H-covered diamond(111), neutral Ge atom on C's site, slab area 0.88 nm² per cell by HSE06-D3(BJ)//r2SCAN+rVV10 (remark: r2SCAN+rVV10 missed its lab check) => segregation energy from the eighth atomic layer to the top atomic layer (negative if favourable) -2.57 eV, segregation energy from the eighth atomic layer to the second atomic layer (negative if favourable) -1.81 eV, segregation energy from the eighth atomic layer to the third atomic layer (negative if favourable) -0.71 eV, segregation energy from the eighth atomic layer to the fourth atomic layer (negative if favourable) -0.12 eV
gas-phase reaction Fe(CO)4(thf) → Fe(CO)3(thf) + CO, thf: tetrahydrofuran by CCSD(T)//PBE0-D3(BJ) (remark: a ground state's spin is unsure; a large T1 diagnostic; the program warned about an electronic state) => BDE at 298 K 128.1 kJ/mol
NV2 (#162), dissolved Co, rich limits from the elemental reference phases or the onset of spontaneous vacancy formation, neglecting secondary compound phases by optB86b-vdW on r2SCAN geometries (remark: not checked against measurements) => Q_int (equilibrium, V-rich, from the most stable site) 2.95 eV, Q_int (equilibrium, N-rich, from the most stable site) 4.59 eV
oxygen vacancy in TiN(001)/m-HfO2(010)/TiN(001) stack (+3.7 O/nm²), monoclinic HfO2 region, 6.7 Å away from the last atomic plane of the electrode at interface 2, bonded to 3×Hf, 9.4×10¹³ cm⁻² by HSE06 hybrid DFT (remark: one site in one model) => number of electrons donated to the metal gate by the defect, Bader partitioning 1.16, shortest distance between Hf atoms across the vacancy 3.68 Å